Simulation summary

Crystal, Space group, System, Method, Remark, Result
C6H2F4O2, "P21/c, no. 14", biaxially strained by +1% in the (010) plane, rVV10, -, average electron effective mass 0.62 m0
PtRuP, "F-43m, no. 216", -, HSE03, -, calculated bandgap energy 0.0 eV
Ni3Sn2Bi, Cmcm, -, r²SCAN, -, mass per unit volume 9.742 g/cc; mean nearest-neighbour (NN) spacing 2.572 angstrom; lattice parameter a 12.04 angstrom; b 6.934 angstrom; length of lattice vector c 5.082 angstrom; ⟨d⟩ from the Bi site to its 6 NNs 2.663 angstrom
Sr2SiO4, "I4/mmm, no. 139", -, PBEsol, -, calculated direct band gap 4.533 eV
C16H6F4N2O2, "P21/c, no. 14", at 4 gigapascals, HSE06+D3(BJ), doubtful: the cell isn't fully relaxed, average electron effective mass 3.91 m0
MgGeIn2O5, "P3m1, no. 156", -, HSE06, -, calculated direct band gap 2.345 eV; median optical excitation energy 7.143 eV
NiCuO2, "R-3m, no. 166", -, PBEsol, -, net spin moment 0.2 μB/atom
C7H3IN4, "P21, no. 4", -, r2SCAN+D3(BJ), without LO-TO splitting, highest Γ-point phonon frequency 3222 cm⁻¹